At the HSE06 ΔSCF level, a Ga atom (bonded to 4 N at 1.95 to 1.96 Å; 6.0 Å into the Al0.25Ga0.75N from the interface at the Ga face (0001) of Al0.25Ga0.75N) in a stack of Al0.25Ga0.75N(0001)–Al2O3 interface structure (remark: atoms' shifts narrowly missed their lab check; one small model of the interface; the glass has partly ordered) shows a ΔEB(Ga 2p) referenced to the average line position inside the Al0.25Ga0.75N of 0.01 eV.
According to HSE06 ΔSCF on r²SCAN geometries, a Ga atom (neighbours O at 1.82, 1.87, 1.92 and 1.96 Å; nearest metal Ga at 3.03 Å; 2.44 Å from the defect) at an O vacancy (charge +2; the missing O was bonded to 3 Ga; nearest metals Ga at 2.0 Å, Ga at 2.2 Å, Ga at 2.4 Å, Zn at 3.1 Å and Ga at 3.1 Å) in amorphous Ga-Zn-O with Ga:Zn = 2:1 (remark: not checked against measurements; a learned potential made the glass; without the cell's charged background, about 0.2 eV higher per unit of positive charge) has an EB(Ga 2p) − ⟨EB(Ga 2p, defect-free film)⟩ of 1.12 eV.
At the LAK ΔSCF on r²SCAN geometries level, a Ga atom (with a share of the trapped electrons; neighbours O at 1.87, 2.00, 2.02 and 2.16 Å; nearest metal Ga at 2.40 Å; 3.44 Å from the defect) at interstitial H (charge -1; as a hydroxyl; nearest metals Ga at 2.5 Å, Ga at 2.5 Å, Ga at 2.6 Å, Ga at 2.7 Å and Ga at 2.7 Å) in a-Ga2O3 (remark: not checked against measurements; a learned potential made the glass; metals trap two of the electrons, and in HSE06 such forms are almost never as stable as charge +1; includes a lasting rearrangement of the glass; without the cell's charged background, about 0.2 eV higher per unit of positive charge) shows an EB(Ga 2p) − ⟨EB(Ga 2p, defect-free film)⟩ of -0.55 eV.
At the r²SCAN ΔSCF level, a Ga atom (with a share of the trapped electrons; neighbours O at 1.90, 1.93, 1.93 and 2.11 Å; nearest metal Zn at 2.52 Å; 1.67 Å from the defect) at an O vacancy (charge 0; the missing O was bonded to 1 In, 1 Ga and 2 Zn; nearest metals Zn at 1.5 Å, Ga at 1.7 Å, In at 1.9 Å, Zn at 2.6 Å and Zn at 3.6 Å) in amorphous In-Ga-Zn-O (In:Ga:Zn = 2:1:2) (remark: not checked against measurements; a learned potential made the glass) shows an EB(Ga 2p) − ⟨EB(Ga 2p, defect-free film)⟩ of -0.22 eV.
At the HSE06 ΔSCF on r²SCAN geometries level, a Ga atom (with a share of the trapped electrons; neighbours O at 1.86, 1.89 and 1.91 Å; nearest metal Ga at 2.71 Å; 1.53 Å from the defect) at an O vacancy (charge 0; the missing O was bonded to 1 In, 2 Ga and 1 Zn; nearest metals Ga at 1.5 Å, Ga at 1.7 Å, Zn at 2.2 Å, In at 2.4 Å and Ga at 3.5 Å) in a-InGaZnO4 (remark: not checked against measurements; a learned potential made the glass) shows an EB(Ga 2p) − ⟨EB(Ga 2p, defect-free film)⟩ of -0.53 eV.
According to LAK ΔSCF on r²SCAN geometries, a Ga atom (with a share of the trapped electrons; neighbours O at 1.90, 1.93 and 2.14 Å; nearest metal Ga at 2.55 Å; 1.46 Å from the defect) at an O vacancy (charge 0; the missing O was bonded to 2 Ga and 1 Zn; nearest metals Ga at 1.5 Å, Ga at 1.8 Å, Ga at 3.2 Å, Zn at 3.3 Å and Zn at 3.4 Å) in amorphous In-Ga-Zn-O (In:Ga:Zn = 1:1:2) (remark: not checked against measurements; a learned potential made the glass; includes a lasting rearrangement of the glass) has an EB(Ga 2p) − ⟨EB(Ga 2p, defect-free film)⟩ of -0.05 eV.
At the HSE06 ΔSCF level, a Ga atom (bonded to 3 O at 1.82 to 1.86 Å and 1 N at 1.91 Å; bonded to the added N; 6.6 Å into the amorphous InGa3Zn2O8 from the interface) at an O vacancy with added N (charge 0; spin moment 1 μB; 6.4 Å into the amorphous InGa3Zn2O8 from the interface) in a stack of amorphous InGa3Zn2O8 with an amorphous HfO2 overlayer (remark: atoms' shifts narrowly missed their lab check; one small model of the interface; the mean of any spin-split line) shows a Ga 2p chemical shift from the average binding energy in the bulk-like region of the amorphous InGa3Zn2O8 in the absence of the defect of -0.20 eV.
At the LAK ΔSCF on r²SCAN geometries level, a Ga atom (with a share of the trapped electrons; neighbours O at 1.89, 1.97 and 1.99 Å; nearest metal Zn at 2.37 Å; 2.51 Å from the defect) at interstitial H (charge -1; as a hydroxyl; nearest metals Ga at 2.4 Å, Ga at 2.4 Å, Ga at 2.4 Å, Ga at 2.5 Å and Ga at 2.8 Å) in amorphous In-Ga-Zn oxide (In:Ga:Zn = 1:4:1) (remark: not checked against measurements; a learned potential made the glass; it may ionize in a larger cell; metals trap two of the electrons, and in HSE06 such forms are almost never as stable as charge +1; without the cell's charged background, about 0.2 eV higher per unit of positive charge) shows an EB(Ga 2p) − ⟨EB(Ga 2p, defect-free film)⟩ of -0.85 eV.
At the r²SCAN ΔSCF on HSE06 geometries level, a Ga atom (bonded to 3 O at 1.84 to 1.94 Å and 1 N at 1.86 Å; bonded to the added N; 0.2 Å into the amorphous HfO2 from the interface) at an O vacancy with 2 N in place of 2 O beside it (charge +2; 0.8 Å into the amorphous InGaZn4O7 from the interface) in a stack of amorphous InGaZn4O7 with an amorphous HfO2 overlayer (remark: atoms' shifts narrowly missed their lab check; one small model of the interface; includes a wider rearrangement of the stack; atoms move off their sites) shows a Ga 2p core-level shift (CLS) referenced to the same atom in the defect-free cell of 0.08 eV.
At the LAK ΔSCF on r²SCAN geometries level, a Ga atom (neighbours O at 1.85, 1.92, 1.92 and 1.95 Å; H at 1.90 Å; nearest metal In at 2.99 Å; 1.9 Å from the defect) at interstitial H (charge -1; as H on metal; nearest metals Ga at 1.9 Å, In at 2.0 Å, Zn at 2.5 Å, In at 3.0 Å and In at 3.1 Å) in amorphous In-Ga-Zn oxide (In:Ga:Zn = 2:1:1) (remark: not checked against measurements; a learned potential made the glass; usually not the lowest form at this charge; without the cell's charged background, about 0.2 eV higher per unit of positive charge) shows an EB(Ga 2p) − ⟨EB(Ga 2p, defect-free film)⟩ of 0.09 eV.
At the r²SCAN ΔSCF level, a Ga atom (neighbours O at 1.84, 1.84 and 1.87 Å; H at 1.61 Å; nearest metal Zn at 3.19 Å; 1.61 Å from the defect) at an O vacancy holding two H (charge 0; as two H on metals; the missing O was bonded to 2 Ga and 1 Zn; nearest metals Zn at 1.9 Å, Ga at 1.9 Å, Ga at 2.1 Å, Ga at 3.0 Å and Ga at 3.1 Å) in amorphous In-Ga-Zn oxide (In:Ga:Zn = 1:1:4) (remark: not checked against measurements; a learned potential made the glass; includes a lasting rearrangement of the glass) shows an EB(Ga 2p) − ⟨EB(Ga 2p, defect-free film)⟩ of -0.14 eV.
According to r²SCAN ΔSCF, a Ga atom (with a share of the trapped electrons; neighbours O at 1.85, 1.98, 2.03 and 2.05 Å; nearest metal Ga at 2.55 Å; 2.21 Å from the defect) at an O vacancy holding one H (charge -1; as H on metal; the missing O was bonded to 3 Ga; nearest metals Ga at 2.1 Å, Ga at 2.2 Å, Ga at 2.3 Å, Ga at 3.1 Å and Ga at 3.7 Å) in amorphous In-Ga-O with In:Ga = 1:5 (remark: not checked against measurements; a learned potential made the glass; metals trap two of the electrons, and in HSE06 such forms are almost never as stable as charge +1; includes a lasting rearrangement of the glass; without the cell's charged background, about 0.2 eV higher per unit of positive charge) has an EB(Ga 2p) − ⟨EB(Ga 2p, defect-free film)⟩ of -0.42 eV.
At the LAK ΔSCF on r²SCAN geometries level, a random atom in amorphous Ga-Zn-O with Ga:Zn = 1:2 (defectless) (remark: not checked against measurements; a learned potential made the glass) shows an average Ga 2p chemical shift from the mean gallium binding energy in the defect-free film (4 sites) of -0.23 eV, a Ga 2p BE shift vs. the defect-free film's Ga mean (lowest of 4 sites) of -0.62 eV, a Ga 2p chemical shift with respect to the average Ga 2p binding energy in the defect-free film, highest of 4 sites of 0.15 eV, a Ga 2p binding energy shift scatter (1σ, 4 sites) of 0.33 eV, an average O 1s chemical shift from the mean oxygen binding energy in the defect-free film (16 sites) of 0.05 eV and an O 1s BE shift vs. the defect-free film's O mean (lowest of 16 sites) of -0.79 eV.
At the PBEsol ΔSCF on r²SCAN geometries level, P on N's site next to interstitial N in wurtzite GaN (space group P63mc) (charge +1, atom: Ga with 3 N at 1.87 to 2.26 Å, 1 P at 2.11 Å and 2 Ga at 2.59 to 2.62 Å, part of the defect) (remark: such values missed their lab check, which had only other elements) shows a Ga 2p core-level shift relative to the perfect crystal of 0.66 eV.
At the HSE06 ΔSCF level, a Ga atom (bonded to 5 O at 1.83 to 2.04 Å; 2.6 Å from the defect's centre; 1.0 Å into the amorphous InGaZnO4 from the interface) at interstitial H (charge +1; 0.5 Å into the amorphous HfO2 from the interface) in a stack of amorphous InGaZnO4 with an amorphous HfO2 overlayer (remark: atoms' shifts narrowly missed their lab check; one small model of the interface) shows a Ga 2p chemical shift from the average binding energy in the bulk-like region of the amorphous InGaZnO4 in the absence of the defect of 0.10 eV.
According to LAK ΔSCF on r²SCAN geometries, a Ga atom (with a share of the trapped electrons; neighbours O at 1.88, 1.88 and 1.94 Å; nearest metal In at 2.84 Å; 1.5 Å from the defect) at an O vacancy (charge 0; the missing O was bonded to 2 In and 1 Ga; nearest metals Ga at 1.5 Å, In at 1.8 Å, In at 2.5 Å, Ga at 3.4 Å and Zn at 3.5 Å) in amorphous In-Ga-Zn-O (In:Ga:Zn = 3:1:2) (remark: not checked against measurements; a learned potential made the glass) has an EB(Ga 2p) − ⟨EB(Ga 2p, defect-free film)⟩ of -0.14 eV.
At the LAK ΔSCF on r²SCAN geometries level, a Ga atom (neighbours O at 1.79, 1.84, 1.87 and 1.87 Å; nearest metal Ga at 3.08 Å; 2.82 Å from the defect) at interstitial H (charge +1; as a hydroxyl; nearest metals Ga at 2.4 Å, In at 2.6 Å, Zn at 2.6 Å, Ga at 2.8 Å and In at 3.1 Å) in amorphous In-Ga-Zn-O (In:Ga:Zn = 3:2:1) (remark: not checked against measurements; a learned potential made the glass; without the cell's charged background, about 0.2 eV higher per unit of positive charge) shows an EB(Ga 2p) − ⟨EB(Ga 2p, defect-free film)⟩ of -0.38 eV.
At the HSE06 ΔSCF on r²SCAN geometries level, a Ga atom (with a share of the trapped electrons; neighbours O at 1.87, 1.87 and 1.89 Å; nearest metal In at 2.49 Å; 1.61 Å from the defect) at an O vacancy (charge 0; the missing O was bonded to 1 In and 2 Ga; nearest metals Ga at 1.6 Å, Ga at 1.8 Å, In at 2.2 Å, Ga at 3.2 Å and Ga at 3.5 Å) in amorphous In-Ga-O with In:Ga = 1:2 (remark: not checked against measurements; a learned potential made the glass) shows an EB(Ga 2p) − ⟨EB(Ga 2p, defect-free film)⟩ of -0.03 eV.
According to PBEsol ΔSCF on HSE06 geometries, a Ga atom (bonded to 4 O at 1.83 to 1.95 Å; at the interface) in a stack of amorphous InGaZn4O7 with an amorphous Al2O3 overlayer (remark: atoms' shifts narrowly missed their lab check; one small model of the interface) has a ΔBE(Ga 2p) vs. the amorphous InGaZn4O7 interior mean of 0.90 eV, a ΔEB(Ga 2p, initial state) relative to the amorphous InGaZn4O7 interior mean of 0.72 eV and a core-hole screening contribution to the Ga 2p shift with respect to the average line in the interior of the amorphous InGaZn4O7 of 0.18 eV.
According to LAK ΔSCF on r²SCAN geometries, a Ga atom (with a share of the trapped electrons; neighbours O at 1.86, 1.89 and 1.90 Å; nearest metal Ga at 2.51 Å; 1.67 Å from the defect) at an O vacancy (charge 0; the missing O was bonded to 1 In, 2 Ga and 1 Zn; nearest metals Ga at 1.7 Å, Ga at 1.7 Å, Zn at 1.8 Å, In at 2.7 Å and Ga at 3.2 Å) in amorphous In-Ga-Zn-O (In:Ga:Zn = 1:3:6) (remark: not checked against measurements; a learned potential made the glass) has an EB(Ga 2p) − ⟨EB(Ga 2p, defect-free film)⟩ of 0.07 eV.
According to HSE06 ΔSCF on r²SCAN geometries, a Ga atom (with a share of the trapped electrons; neighbours O at 1.90, 1.99, 2.00 and 2.20 Å; nearest metal Zn at 2.45 Å; 2.6 Å from the defect) at interstitial H (charge -1; as a hydroxyl; nearest metals Ga at 2.5 Å, Ga at 2.6 Å, Ga at 2.6 Å, Ga at 2.6 Å and In at 2.6 Å) in amorphous In-Ga-Zn-O (In:Ga:Zn = 1:2:1) (remark: not checked against measurements; a learned potential made the glass; metals trap two of the electrons, and in HSE06 such forms are almost never as stable as charge +1; without the cell's charged background, about 0.2 eV higher per unit of positive charge) has an EB(Ga 2p) − ⟨EB(Ga 2p, defect-free film)⟩ of -0.95 eV.
According to HSE06 ΔSCF, a Ga atom (bonded to 3 As at 2.38 to 2.45 Å; 3.1 Å from the defect's centre; 3.1 Å into the In0.5Ga0.5As from the interface) at an As vacancy (charge +1; 4.8 Å into the In0.5Ga0.5As from the interface) in a stack of Al2O3 on cation-terminated In0.5Ga0.5As(001) (remark: atoms' shifts narrowly missed their lab check; one small model of the interface; the alloy is an ordered stand-in) has a Ga 2p binding energy shift referenced to the average in the interior of defect-free In0.5Ga0.5As of 0.69 eV.
According to r²SCAN ΔSCF, a Ga atom (neighbours O at 1.80, 1.83, 1.87 and 1.91 Å; nearest metal Ga at 3.07 Å) in amorphous In-Ga-O with In:Ga = 1:1 (defect-free, melt-quenched sample 1) (remark: not checked against measurements; a learned potential made the glass) has an EB(Ga 2p) − ⟨EB(Ga 2p, defect-free film)⟩ of 0.28 eV.
At the r²SCAN ΔSCF on HSE06 geometries level, a Ga atom (bonded to 3 N at 1.87 Å; 2.2 Å from the defect's centre; 1.3 Å into the GaN from the interface at the Ga face (0001) of GaN) at an O vacancy (charge +2; 0.8 Å into the amorphous Al2O3 from the interface at the Ga face (0001) of GaN) in a stack of GaN(0001)–Al2O3 interface structure (remark: atoms' shifts narrowly missed their lab check; one small model of the interface; the glass has partly ordered; includes a wider rearrangement of the stack) shows a Ga 2p core-level shift (CLS) referenced to the same atom in the defect-free cell of 1.51 eV.